The reaction Si-H + HBr → Si-Br + H2 of one molecule with one Si-H bond in silicon-rich hydrogenated amorphous silicon nitride (SiN:H) with 13% H (modelled as Si52N56H16) (at one 1.48 Å bond picked for a low transition state, with the attacked Si bonded to 1 H and 3 N, and the leaving H to 1 Si) was studied in r2SCAN on r2SCAN+rVV10 geometries (remark: not checked against measurements; the glass is a bond-switching model), where its energy of the molecule beside the bond before it reacts (relative to the free gas and the empty glass) equals -0.06 eV.

Within rev-vdW-DF2 on r2SCAN+rVV10 geometries, the reaction Zr-O + NH3 → Zr-NH2 + H-O of one molecule with one Zr-O bond in amorphous Zr2Al2O7 (at one 2.17 Å bond picked as typical, with the attacked Zr bonded to 7 O, and the leaving O to 1 Al and 2 Zr at angles of 97° and 107° to the bond) (remark: not checked against measurements; a learned potential made the glass; other bonds change too; the search is unsure in glasses with a metal) is found to have an energy of the molecule beside the bond before it reacts (relative to the free gas and the empty glass) of 1.65 eV.

The reaction Zn-O + H2S → Zn-SH + H-O of one molecule with one Zn-O bond in InGaZnO$_{4}$ in non-crystalline form (at one 1.97 Å bond picked for a low transition state and for a low product, with the attacked Zn bonded to 4 O, and the leaving O to 2 Zn and 2 In at angles of 84°, 113° and 166° to the bond) was studied in PBE0-D3(BJ) on r2SCAN+rVV10 geometries (remark: not checked against measurements; a learned potential made the glass; other bonds change too; the search is unsure in glasses with a metal), where its energy of the molecule beside the bond before it reacts (relative to the free gas and the empty glass) equals 0.96 eV.

The reaction Si-CH3 + CH3OH → Si-OCH3 + CH4 of one molecule with one Si-CH3 bond in Si$_{22}$C$_{22}$O$_{33}$H$_{66}$ model of organosilicate glass (SiCOH) with a methyl-to-silicon ratio of 1 (scission of a representative 1.86 Å bond, with 2 O and 2 C around the attacked silicon and 3 H and 1 Si around the leaving carbon, whose other bonds lie 110°, 111° and 112° from it) was studied in r2SCAN on r2SCAN+rVV10 geometries (remark: not checked against measurements; the glass is a bond-switching model), where its energy of the molecule beside the bond before it reacts (relative to the free gas and the empty glass) equals 0.03 eV.

Within r2SCAN+rVV10, the reaction La-O + NH3 → La-NH2 + H-O of one molecule with one La-O bond in amorphous La2Hf2O7 (at one 2.43 Å bond picked for a low transition state, with the attacked La bonded to 5 O, and the leaving O to 1 Hf and 2 La at angles of 118° and 129° to the bond) (remark: not checked against measurements; a learned potential made the glass; other bonds change too; the search is unsure in glasses with a metal) is found to have an energy of the molecule beside the bond before it reacts (relative to the free gas and the empty glass) of -0.10 eV.

Within r2SCAN+rVV10, the reaction P-O + HBr → P-Br + H-O of one molecule with one P-O bond in Si$_{32}$P$_{4}$O$_{74}$ supercell representing PSG with Si/P = 8 (scissile P–O bond of 1.58 Å, picked for low TS and product energy, attacked P bound to 4 O, leaving O bound to 1 P and 1 Si at an angle of 143° to the bond) (remark: not checked against measurements; the glass is a bond-switching model) is found to have an energy of the molecule beside the bond before it reacts (relative to the free gas and the empty glass) of 0.09 eV.

The reaction Si-O + CH3OH → Si-OCH3 + H-O of one molecule with one Si-O bond in HfSiO$_{4}$ in non-crystalline form (reaction at Si in 4-fold O coordination, cleaving a representative 1.66 Å bond to O that is linked to 1 Si and 2 Hf at 100° and 101° to the cleaved bond) was studied in r2SCAN+rVV10 (remark: not checked against measurements; a learned potential made the glass; other bonds change too; the search is unsure in glasses with a metal), where its energy of the molecule beside the bond before it reacts (relative to the free gas and the empty glass) equals -0.50 eV.

Within r2SCAN on r2SCAN+rVV10 geometries, the reaction Ta-O + CH3OH → Ta-OCH3 + H-O of one molecule with one Ta-O bond in Ta$_{2}$O$_{5}$ in non-crystalline form (attack at the Ta of one TaO6 unit, 1.84 Å bond taken as typical, leaving O shared by 2 Ta with a bridging angle of 145°) (remark: not checked against measurements; a learned potential made the glass; other bonds change too; the search is unsure in glasses with a metal; includes a lasting rearrangement of the glass) is found to have an energy of the molecule beside the bond before it reacts (relative to the free gas and the empty glass) of 0.98 eV.